Calculated properties

[DFT (r2SCAN)] Rb2AgCaF6 [P4/mmm]: maximum sphere-projected spin moment = 0.54 μB
[DFT (r2SCAN)] LaTi2Zn9 [R-3m]: maximum sphere-projected spin moment = 1.10 μB
[DFT (r2SCAN)] anhydrous copper nitroprusside (CuFe(NO)(CN)5): maximum sphere-projected spin moment = 0.73 μB
[r²SCAN+U] CaCr2HfO6 [R3]: maximum sphere-projected spin moment = 2.43 μB
[r²SCAN+U] kieserite-type MnSeO4·H2O: maximum sphere-projected spin moment = 4.22 μB, relative energy of the lowest-lying non-altermagnetic spin structure (lowest altermagnet taken as zero) = -3.3 meV per magnetic atom
[r²SCAN+rVV10] Cr2PSe6 [P-31m]: maximum sphere-projected spin moment = 2.69 μB
[r²SCAN+rVV10] Sr6In2ON [Fm-3m]: maximum sphere-projected spin moment = 0.41 μB
[DFT (r2SCAN)] Cu2MnSb [P4/mmm]: maximum sphere-projected spin moment = 3.88 μB
[r²SCAN+U] CeGd2TaO7 [Cmcm]: maximum sphere-projected spin moment = 6.83 μB, average spin splitting in the highest 1 eV of occupied states = 0.000 eV, average spin splitting in the lowest 1 eV of unoccupied states = 0.005 eV, relative energy of the lowest-lying non-altermagnetic spin structure (lowest altermagnet taken as zero) = 0.1 meV per magnetic atom
[r²SCAN+U+rVV10] UVI6 [C2/m]: maximum sphere-projected spin moment = 2.62 μB
[DFT (r2SCAN)] CrMnP [Pnma]: maximum sphere-projected spin moment = 2.68 μB, relative energy of the lowest-lying non-altermagnetic spin structure (lowest altermagnet taken as zero) = -0.7 meV per magnetic atom
[DFT (r2SCAN)] Sr2OsO5 [Pnma]: maximum sphere-projected spin moment = 0.69 μB, relative energy of the lowest-lying non-altermagnetic spin structure (lowest altermagnet taken as zero) = -41 meV per magnetic atom
[DFT (r2SCAN)] Cr5B6 [Cmmm]: maximum sphere-projected spin moment = 1.48 μB
[DFT (r2SCAN)] Y2FeAl8 [P4/mmm]: maximum sphere-projected spin moment = 1.67 μB
[r²SCAN+rVV10] K2Cu2NpTe4 [C2/m]: maximum sphere-projected spin moment = 3.37 μB
[r²SCAN+U] Sr2BiFeO6 [P2_1/c]: maximum sphere-projected spin moment = 3.95 μB, average spin splitting in the highest 1 eV of occupied states = 0.012 eV, average spin splitting in the lowest 1 eV of unoccupied states = 0.012 eV, relative energy of the lowest-lying non-altermagnetic spin structure (lowest altermagnet taken as zero) = 0.5 meV per magnetic atom
[r²SCAN+U] La2ZnMnO6 [C2/m]: maximum sphere-projected spin moment = 2.61 μB
[DFT (r2SCAN)] V6AuSb [Pm-3]: maximum sphere-projected spin moment = 1.34 μB
[r²SCAN+U] LiGa4VO8 [C2/m]: maximum sphere-projected spin moment = 1.54 μB
[DFT (r2SCAN)] MnRuPdAl [F-43m]: maximum sphere-projected spin moment = 3.83 μB
[r²SCAN+U+rVV10] Mn3In2Cl8 [C2/m]: maximum sphere-projected spin moment = 4.48 μB
[r²SCAN+rVV10] FrGdTe4 [P4/nbm]: maximum sphere-projected spin moment = 7.07 μB
[r²SCAN+rVV10] MnScInSe3 [P2_1/m]: maximum sphere-projected spin moment = 4.06 μB
[r²SCAN+U] ZnCo2SbO6 [P1]: maximum sphere-projected spin moment = 2.53 μB